First-principles data

H-saturated Ge(100)-(2×1) dimer surface, one H per dimer atom, reaction Ge-H* + TiCl4 → Ge-Cl* + TiHCl3 (ligand's swap with surface hydrogen), lateral cell area of 1.28 nm²
functional: HSE06-D3(BJ)//r2SCAN+rVV10
remark: not checked against measurements
E_ads of the unreacted molecule (negative = bound): -0.64 eV
energy of reaction between isolated reactants and isolated products: 1.00 eV
energy change from separated reactants to products still adsorbed on the surface: 0.32 eV
desorption energy E_des (gaseous product): 0.68 eV

WN (tungsten nitride) (Pm-3m, No. 221), diffusion of interstitial Os
functional: optB86b-vdW on r2SCAN geometries
remark: not checked against measurements; a lower, disordered structure isn't counted
E_int − E_min, with E_int for the true interstitial and E_min for the lowest-energy form, on a host site: 0.43 eV

cubic AlP, Ru substituting for Al (RuAl), q = +1, without phonon-carrier scattering
functional: PBEsol (partly with r2SCAN force constants) + T-matrix and Boltzmann transport
remark: the same calculation in r2SCAN missed its lab check on dopants that give free carriers; the defect's scattering is probably a little low
defect density required to reduce the lattice thermal conductivity by 10% at 300 K: 5.9e+18 per cm³
defect density required to reduce the lattice thermal conductivity by 50% at 300 K: 1e+20 per cm³

gas-phase dissociative ionization e⁻ + PCl2(NEt2) → PCl(NEt2)⁺ + Cl + 2 e⁻
functional: CCSD(T)//ωB97X-D3(BJ)
remark: not checked against measurements
thermodynamic threshold (T = 0 K): 9.85 eV